Simulation summary

Ag₂HgSiSe₂Te₂ (Cm), ordered, space group Cm, 58% unlike pairs
functional: DFT-r2SCAN
formation enthalpy: -0.22 eV per atom

Ta₂Nb₃Ag (Cmmm)
functional: MACE-MPA-0 (machine-learned potential)
formation enthalpy: 0.14 eV per atom

ordered AlP₀.₈Sb₀.₂ (R3m)
functional: AM05
remark: doubtful: it includes the strain energy of another functional's geometry
formation enthalpy: -0.39 eV per atom

HfV₆P₄ (P-6m2)
functional: DFT-r2SCAN
formation enthalpy: -0.92 eV per atom

Ni5Au3 (Cmmm)
functional: MS-B86bl
remark: doubtful: it includes the strain energy of another functional's geometry
formation enthalpy: 0.09 eV per atom

Mg₄Rh₂PtAu (R-3m)
functional: MS2
remark: doubtful: it includes the strain energy of another functional's geometry
formation enthalpy: -0.61 eV per atom

In₂TiTe₃ (P2₁/m)
functional: rev-vdW-DF2
formation enthalpy: -0.44 eV per atom

AsSb (P63mc)
functional: vdW-DF3-opt1
remark: doubtful: it includes the strain energy of another functional's geometry
formation enthalpy: 0.20 eV per atom

CsAgAu₂Se₂ (C2/c)
functional: SevenNet-l3i5 (machine-learned potential)
formation enthalpy: -0.48 eV per atom

ScBi (Pm-3m)
functional: RPA@r2SCAN
formation enthalpy: -0.48 eV per atom

Mo₂Co₅Rh (Amm2)
functional: SevenNet-l3i5 (machine-learned potential)
formation enthalpy: -0.10 eV per atom

Ag₄Co₃IrTe₈ (R-3m)
functional: DFT-PBEsol
formation enthalpy: -0.02 eV per atom

UCo₂Ni₂Sn (Imm2)
functional: BEEF-vdW
remark: doubtful: it includes the strain energy of another functional's geometry
formation enthalpy: -0.14 eV per atom

Sr₂PI (R-3m)
functional: DFT-PBEsol
formation enthalpy: -1.53 eV per atom

B₆As₅Sb (Pm)
functional: DFT (LDA)
formation enthalpy: 0.07 eV per atom

ScSbIn₂O₆ (R3)
functional: DFT-HSE06
remark: doubtful: it includes the strain energy of another functional's geometry
formation enthalpy: -1.96 eV per atom

MnPt₇ (Cmmm)
functional: DFT-r2SCAN
remark: doubtful: it includes the strain energy of another functional's geometry
formation enthalpy: -0.26 eV per atom

Sr₆AsP₂At₃ (C2/m), ordered, space group C2/m, 33% unlike pairs
functional: PET-MAD-S 1.6 (machine-learned potential)
formation enthalpy: -1.63 eV per atom

ordered In₀.₂₅Ga₀.₇₅Sb₀.₅As₀.₅ (P3m1)
functional: SG4
formation enthalpy: -0.08 eV per atom

Sr₂PdLiAs₂ (Pmmn)
functional: SCAN+rVV10
remark: doubtful: it includes the strain energy of another functional's geometry
formation enthalpy: -1.09 eV per atom

Mg₂LaWO₆ (R3)
functional: RPA@r2SCAN
formation enthalpy: -2.81 eV per atom

Cu₄Al₃ (C2/m)
functional: optPBE-vdW
remark: doubtful: it includes the strain energy of another functional's geometry
formation enthalpy: -0.13 eV per atom

La4RhAg2In (R-3m)
functional: DFT-PBEsol
formation enthalpy: -0.43 eV per atom

Ca₃LaSe₄ (Cmmm)
functional: MACE-MPA-0 (machine-learned potential)
formation enthalpy: -1.99 eV per atom

ordered Ba₀.₅Sr₀.₅Cd (R3m)
functional: MACE-MPA-0 (machine-learned potential)
formation enthalpy: -0.24 eV per atom

IrGa₂Al₆ (P-62m)
functional: r2SCAN+rVV10
formation enthalpy: -0.27 eV per atom

La₂Mo₂C₃ (C2/m)
functional: DFT (LDA)
remark: doubtful: it includes the strain energy of another functional's geometry
formation enthalpy: -0.17 eV per atom

ordered AlI₀.₅Br₀.₅ (C2/m)
functional: r2SCAN-L
remark: doubtful: it includes the strain energy of another functional's geometry
formation enthalpy: -0.57 eV per atom

TaW₂Co (Fm-3m)
functional: DFT-HSE06
remark: not the ground state; doubtful: it includes the strain energy of another functional's geometry
formation enthalpy: 0.28 eV per atom

Ga₅In₂P₄Sb₃ (R3m)
functional: DFT-PBEsol
formation enthalpy: -0.12 eV per atom

YTaGe (P4/nmm)
functional: PET-MAD-S 1.6 (machine-learned potential)
formation enthalpy: -0.68 eV per atom

ordered K₀.₅Rb₂.₅CuBr₂ (C2/m)
functional: DFT (LDA)
remark: doubtful: it includes the strain energy of another functional's geometry
formation enthalpy: -1.09 eV per atom